| Compound | System | Theory | Remark | Change in vacuum level on adsorption (after minus before) [eV] |
|---|---|---|---|---|
| α-quartz SiO2(0001) with a geminal silanol density of 9.7 nm⁻² | intact adsorbed AlMe2Cl, coverage 0.70 per nm² | r2SCAN on r2SCAN+rVV10 geometries | - | 0.38 |
| OH-terminated m-HfO2(-111) (terminal OH: 2.3 nm⁻², bridging OH: 2.3 nm⁻²) | adsorbed product of the step O-H* + SiMe2(NMe2)2 → O-SiMe2(NMe2)* + HNMe2, coverage 0.76 per nm² | r2SCAN on r2SCAN+rVV10 geometries | the product may have lower forms | -0.52 |
| surface-hydroxylated (0001) α-Al2O3 (areal density of bridging OH = 15.3 nm⁻²) | intact adsorbed Si2Cl6, coverage 0.73 per nm² | r2SCAN on r2SCAN+rVV10 geometries | partly dissociated, with a bond stretched by over 18%; a bond of the surface opens | 1.72 |